First-principles data

Q: What does PBEsol ΔSCF on r²SCAN+rVV10 geometries give for a surface Hf atom (bonded to 7 O, and to Cl of the adsorbate; 3.6 Å below the adsorbate-free surface's top heavy atom) beside intact adsorbed WCl6 on amorphous HfO2 with 6.7 OH per nm² (coverage 0.84 per nm²) (remark: its lab check passed, but had no case like this; one small patch, and a learned potential made the glass; at best metastable, as a reacted form is lower; a bond of the surface opens; less sure for a transition metal in a compound)?
A: The Hf 4f7/2 CLS relative to the substrate component is 0.37 eV.